First-principles data

PBE0-D3(BJ)//ωB97X-D3(BJ) gives gaseous AlH2(NHMe) (name: dihydrido(methylamido)aluminium) (remark: not checked against measurements; the ion is at best metastable) an adiabatic electron affinity of -0.02 eV and an anion vertical detachment energy of 0.59 eV.